Simulation summary

formula  space group  case  theory  remark  electron effective mass [m₀]  observed
Sr2HfSnO6  P4/mmm  at 7.5 GPa  PBEsol  -  0.33  -
Sr₂LaRuO₆  R3̄  +3% biaxial strain parallel to (112̄0), zero out-of-plane strain  PBE  doubtful  0.86  -
ordered In<sub>0.125</sub>Ga<sub>0.875</sub>P  P3m1  biaxially strained by +3% in the (0001) plane, cell otherwise fixed  LDA  -  0.16  -
B2 sodium iodide  -  -  PW91  -  0.25  -
Ba2TiSnO6  Fm-3m  -  PBE  doubtful  0.47  -
KBH<sub>8</sub>O<sub>7</sub>  P-1  -  PBE+D3(BJ)  doubtful  2.70  -
BaTiO3  Amm2  -2.4% biaxial strain in the (001) plane  LDA  -  0.63  BaTiO3 (P4mm): electron mass 6.5 m_e (n-type)
B<sub>2</sub>NP  P-4m2  -  PW91  -  0.31  -
ordered CdW<sub>0.5</sub>Mo<sub>0.5</sub>O<sub>4</sub>  P2  -1.2% axial strain in the [001] direction  PBE  doubtful: the k-points may have missed a band edge, or a crossing of bands  1.60  -
Cs<sub>2</sub>RbPb<sub>3</sub>I<sub>9</sub> (cesium rubidium lead iodide)  P-3m1  -  PBEsol  -  0.17  -
ordered Si<sub>0.75</sub>Ge<sub>0.25</sub>O<sub>2</sub>  Pmmm  +0.5% axial strain in the [100] direction  GLLB-SC  -  0.48  -
Al<sub>5</sub>GaN<sub>6</sub> (aluminum gallium nitride)  P4/mmm  -  LDA  -  0.51  -